First-principles data

* lithium magnesium nitride (LiMgN) (space group #131), (101) slab, 8.6 Å film: PBEsol surface energy γ 0.79 J m-2
* Cd2NF (11-20) surface (space group #166), 5.2 Å film: LDA surface energy γ 1.44 J m-2
* zincblende cadmium(II) telluride (110) surface, 11.5 Å film: bond-order (force field) surface energy γ 0.57 J m-2
* NbW3 (space group Cmmm), (010) surface, 9.0 Å film: PBEsol surface energy γ 3.32 J m-2
* wurtzite CuCl (space group P63mc), (11-20) surface, 5.6 Å film: PET-OMAD-S (machine-learned potential) surface energy γ -0.02 J m-2
* Al2NP (space group P3m1), (11-20) surface, 7.0 Å film: PET-OMat-S (machine-learned potential) surface energy γ 0.38 J m-2
* GdYGe2 (010) surface (space group #38), 4.3 Å film: PBEsol+U (remark: doubtful: it includes the strain energy of another functional's geometry) surface energy γ 1.80 J m-2
* ZrGa3 (100) surface (space group #139), 5.8 Å film: vdW-DF-cx (remark: doubtful: it includes the strain energy of another functional's geometry) surface energy γ 1.78 J m-2
* Zr2InC MAX phase (11-20) surface, 8.3 Å film: PBEsol surface energy γ 2.18 J m-2
* Ru3Ag (110) surface (space group #123), 7.6 Å film: PBE (remark: doubtful: it includes the strain energy of another functional's geometry) surface energy γ 2.06 J m-2
* rutile HfO2 (space group P42/mnm), (001) surface, 11.2 Å film: LDA (remark: doubtful: it includes the strain energy of another functional's geometry) surface energy γ 2.28 J m-2
* ZrSiC2 (10-10) surface (space group #186), 11.5 Å film: PBE (remark: doubtful: it includes the strain energy of another functional's geometry) surface energy γ 1.13 J m-2
* indium gallium zinc oxide (InGaZnO4) (space group #160), (11-20) slab, 5.0 Å film: SevenNet-l3i5+D3(BJ) (machine-learned potential) surface energy γ 1.35 J m-2
* CaMgGe2Si2 (11-20) surface (space group #160), 5.8 Å film: PBEsol surface energy γ 0.87 J m-2
* ScIn3C3 (11-20) surface (space group #187), 3.8 Å film: PBEsol surface energy γ 0.48 J m-2
* CrWB2 (010) surface (space group #38), 4.5 Å film: PBE (remark: doubtful) surface energy γ 3.94 J m-2